Calculated properties

Crystal, Space group, System, Method, Remark, Result
anatase TiO2, I41/amd, "Fe on Ti's site, charge +2, spin 2, about Cs symmetry", DD-PBE0 on HSE06 geometries, "a lower, rearranged state exists", total iron spin population 2.51 electrons; total oxygen spin population 1.50 electrons; total titanium spin population -0.01 electrons
diamond cubic elemental silicon, "Fd-3m, cubic", "substitutional Fe (Fe_Si), -1 charge state, S = 5/2, nearly tetrahedral (Td) symmetry", r²SCAN on HSE06 geometries, -, total iron spin population 3.64 electrons; total silicon spin population 1.37 electrons
rutile stannic oxide, "P4_2/mnm, tetragonal", "Fe-on-Sn substitution (Fe_Sn), charge -1, spin 5/2, about D2h symmetry", DD-PBE0 on HSE06 geometries, -, total iron spin population 4.34 electrons; total oxygen spin population 0.63 electrons; total tin spin population 0.03 electrons
beta-trisilicon tetranitride, -, "Fe-on-Si substitution (Fe_Si), charge state +1, total spin 5/2, point group approx. Cs", HSE, a state with opposed spins is lower; not HSE06's ground state, total iron spin population 3.83 electrons; total nitrogen spin population 1.04 electrons; total silicon spin population 0.12 electrons
monoclinic hafnium dioxide, "P2_1/c, monoclinic", "Fe interstitial defect (Fe_i), defect charge +1, electron spin 3/2, point symmetry close to C_i", r²SCAN on HSE06 geometries, -, total iron spin population 2.89 electrons; total hafnium spin population -0.11 electrons; total oxygen spin population 0.22 electrons
α-gallium(III) nitride, -, "Fe-on-Ga substitution neighboring a vacant N site (Fe_Ga–Va_N), charge state +1, total spin 5/2, point group approx. Cs", DD-PBE0 on HSE06 geometries, -, total iron spin population 4.00 electrons; total gallium spin population 0.25 electrons; total nitrogen spin population 0.74 electrons
indium gallium zinc oxide, "P2/m, monoclinic", "Fe-on-Ga substitution (Fe_Ga), row-ordered Ga/Zn, charge state 0, S = 5/2, approximate Cs symmetry", HSE, -, total iron spin population 4.25 electrons; total gallium spin population 0.01 electrons; total indium spin population 0.01 electrons; total oxygen spin population 0.70 electrons; total zinc spin population 0.03 electrons
alpha-quartz silicon dioxide, -, "Fe interstitial defect (Fe_i), q = +2, S = 2, approximate C1 symmetry", HSE, -, total iron spin population 3.74 electrons; total oxygen spin population 0.25 electrons; total silicon spin population 0.01 electrons